formula, system, functional, remark, initial-state O 1s binding-energy shift (relative to its element's mean in the defect-free film) [eV], initial-state O 1s binding-energy shift (relative to the same atom without the defect) [eV]
a-InGaZnO4, "O atom (bonded to 1 In, 2 Ga and 1 Zn; 3.18 Å from the defect) at an O vacancy (charge 0; the missing O was bonded to 1 In and 3 Zn; nearest metals Zn at 1.7 Å, Zn at 1.9 Å, In at 2.0 Å, Zn at 2.5 Å and Ga at 3.5 Å)", DFT (r2SCAN), not checked against measurements; a learned potential made the glass; it may ionize in a larger cell; with the core hole its sign may differ, 0.37, 0.06